Be5Pd (F-43m): theory against experiment

### Lattice constant a
| source | value | notes |
|---|---|---|
| PBE | 5.984 Å | calculated |
| r2SCAN | 5.975 Å | calculated |
| PBEsol | 5.953 Å | calculated |
| experiment | 5.98 Å | C15, ordered |